First-principles data

A surface Zr atom (bonded to 6 O, and to O of the adsorbate; 1.7 Å below the adsorbate-free surface's top heavy atom) beside intact adsorbed MeOH on hydroxylated monoclinic ZrO2(-111), with 4.5 bridging OH per nm² (coverage 0.75 per nm²) was studied in HSE06 ΔSCF on r²SCAN+rVV10 geometries (remark: its lab check passed, but had no case like this; a bond of the surface opens; less sure for a transition metal in a compound), where its zirconium 3d5/2 core-electron binding energy shift (ΔCEBE) from the same level in the substrate equals 0.07 eV.